First-principles data

Within optB88-vdW//rev-vdW-DF2, the reaction Rh(hfac)(CO)2(g) + 7/8 O2(g) → Rh(s) + 5/4 CF4(g) + 23/4 CO(g) + HF(g) (hfac: hexafluoroacetylacetonate) (remark: this method missed its lab check, putting depositions too far uphill) is found to have an electronic reaction energy of 0.45 eV, a reaction free energy with each gas at 1 bar (200 °C) of -4.47 eV, a reaction free energy with each gas at 1 bar (300 °C) of -5.41 eV and a reaction free energy with each gas at 1 bar (400 °C) of -6.33 eV.